Simulation summary

Crystal; System; Method; Remark; Result
Cl-covered Si(001)-2×1; reaction H(g) + Cl* → HCl(g) (abstraction by a radical) at a surface Si atom, 2.36 nm² cell; HSE06-D3(BJ)//r2SCAN+rVV10 with a ωB97M-V cluster correction; r2SCAN+rVV10 missed its lab check on barriers; "activation energy with respect to the adsorbed reactant 0.52 eV; relative energy of the transition state (zero = separated reactants) 0.53 eV; E_a,rev (from adsorbed products) 1.01 eV; overall energy barrier including desorption (largest rise from any state to a later one) 0.53 eV"
amorphous SiO₂ with 4.1 OH/nm²; reaction O-H* + RuCpEt(CO)2 → O-RuEt(CO)2* + CpH (RuCpEt(CO)2 = dicarbonyl(cyclopentadienyl)(ethyl)ruthenium), 1.45 nm² supercell; rev-vdW-DF2//r2SCAN+rVV10; "r2SCAN+rVV10 missed its lab check on barriers; one patch of a glass that a learned potential made; the adsorbed and transition states count from slightly different forms of the surface; the reference surface relaxed to a lower form; the slab has a lower form"; energy barrier with respect to the adsorbed state 1.40 eV